According to PBE, Sn2CTe6 (C222) (at 3 GPa) (remark: doubtful: the k-mesh, or the interpolation on it, may be too coarse) has a unit cell dimension a of 6.297 Å, a b-axis length of 14.37 Å, a length of lattice vector c of 7.758 Å and a distance from tellurium to the furthest atom in its first coordination sphere of 2.809 Å.
According to PBE, SnGe2Te3 (C2/m) has a unit cell dimension a of 22.57 Å, a b-axis length of 4.341 Å, a length of lattice vector c of 7.543 Å, a crystal density of 6.163 g/cm^3, a ⟨dNN⟩ of 3.026 Å and a β (conventional cell) of 109.4 degrees.
According to PBEsol, Ti2SrBaO6 (Pmm2) (+0.75% uniaxial strain along [100]) has a unit cell dimension a of 3.962 Å, a b-axis length of 7.848 Å, a length of lattice vector c of 3.967 Å, a crystal density of 5.608 g/cm^3, a ⟨dNN⟩ of 2.083 Å and a smallest first-neighbour distance of barium of 2.772 Å.
According to r2SCAN, PbMg2 (Fm-3m) (at 1.5 GPa) has a unit cell dimension a of 6.746 Å, a crystal density of 5.534 g/cm^3, a ⟨dNN⟩ of 2.921 Å, a smallest first-neighbour distance of lead of 2.921 Å, a distance from lead to the furthest atom in its first coordination sphere of 2.921 Å and a change in cell volume of -3.229 %. In the lab, PbMg2 (antifluorite, Fm-3m) at ambient pressure shows a density of 5.1 g/cm³. In the lab, PbMg2 (fluorite type, Fm-3m) at ambient pressure shows a = 6.84 Å.
At the PBE level, Cu4Au5Co (Imma) shows a unit cell dimension a of 3.697 Å, a b-axis length of 4.005 Å and a length of lattice vector c of 40.48 Å.
According to PBEsol, NaLiTe2 (P63/mmc) (at 1.5 GPa) has a unit cell dimension a of 4.639 Å, a length of lattice vector c of 11.52 Å, a crystal density of 4.411 g/cm^3, a ⟨dNN⟩ of 2.916 Å and a Na-site bond length averaged over the 6 nearest neighbours of 3.062 Å.
At the PBE level, SnIn3Cu4 (Pmm2) (-2% uniaxial strain along [100]) shows a unit cell dimension a of 3.486 Å, a b-axis length of 4.190 Å, a length of lattice vector c of 9.994 Å, a crystal density of 8.160 g/cm^3, a ⟨dNN⟩ of 2.667 Å and a smallest first-neighbour distance of tin of 2.768 Å.
At the PBEsol level, AlRhLi2O4 (P-3m1) shows a unit cell dimension a of 2.987 Å, a length of lattice vector c of 11.10 Å, a crystal density of 4.025 g/cm^3 and a ⟨dNN⟩ of 1.821 Å.